Q: What does DFT-r2SCAN give for hexagonal Co3VTa3 [P6/mmm]?
A: The calculated band gap is 0.00 eV.